First-principles data

Calculations on C2CdNiO6 (space group R-3) (biaxially strained by +2% in the (0001) plane) with r2SCAN+rVV10 yield a net magnetization of 0.2 μB/atom.
With AM05, we obtain for YCo2P2 (space group I4/mmm) a net magnetization of 0.3 μB/atom.